According to r2SCAN, a Ta substitutional on W in ordered W0.25Mo0.75N (P-3m1) (1 in every 4 substituted) has a density of electronic states g(E) within roughly 0.4 eV on either side of the Fermi level of 0.351 states/eV per atom.
According to HSE06@PBE, Ca2NF (11-20) (R-3m) (5.3 Å slab) has an E_vac − E_VBM of 3.4 eV.